{"formula": "Ca₂AlAsO₆", "sg": "P2₁/c, monoclinic", "xc": "hybrid DFT (HSE06)", "E_form [eV atom⁻¹]": -2.5}